Computed values

monoclinic hafnium molybdate (space group C2/c, #15); r²SCAN; bulk elastic modulus 107 GPa
Cs₃Rb₆Tl₃Re₁₂Te₂₉Se (space group R3, #146); r2SCAN+rVV10; bulk elastic modulus 19 GPa
Ti₃Ta₂N₄ (space group P3̄m1, #164); r²SCAN; bulk elastic modulus 295 GPa
SrCoRhO4 (space group Pnma); r²SCAN; bulk elastic modulus 192 GPa
BaNi₄ (space group P3̄, #147); GGA-PBEsol; bulk elastic modulus 47 GPa
LuCuTe₂ (space group P3m1, #156); r²SCAN; bulk elastic modulus 56 GPa
Lu₄HfMo₃O₁₄ (space group R3̄, #148); r2SCAN+U; bulk elastic modulus 198 GPa
Ba₁₆GeO₁₇ (space group P2₁/m, #11); r2SCAN+rVV10; bulk elastic modulus 68 GPa
In₂Ti₉N₈ (space group P3̄m1, #164); r²SCAN; bulk elastic modulus 213 GPa
Cs₂CdSnTe₄ (space group I4̄2m, #121); r2SCAN+rVV10; bulk elastic modulus 19 GPa
Ac₂InN₃ (space group Pnma, #62); r²SCAN; bulk elastic modulus 108 GPa
hafnium tungstate (space group C2/c, #15); r²SCAN; bulk elastic modulus 53 GPa [expt.: HfW2O8 (α, P213): bulk modulus 69 GPa (298 K)]